Task: estimate the RPBE result for the (103) surface of Pt₆Si₅ [P2₁/m, #11].
Answer: E_surf 1.20 J/m^2

Q: What does DFT-r2SCAN give for Sr₂CaO₃ [Fddd, #70]?
A: The theoretical density is 4.55 g/cm³, the energy above the convex hull of competing phases is 26 meV/atom and the cohesive energy per atom is 5.39 eV per atom.